Calculated properties

At the r²SCAN+rVV10 level, interfacial B in the Ir(111)/two-layer graphene coincidence supercell (most stable interstitial site, one solute atom per 0.83 nm², matched at 13:16 surface cells, rotated by 13.9°, graphene strained by -0.5% and -0.5%) (remark: not checked against measurements; an idealized interface, with no sites tried inside the graphene) shows a solute segregation energy, referenced to an interstitial site in bulk Ir (negative values favour segregation) of -1.31 eV.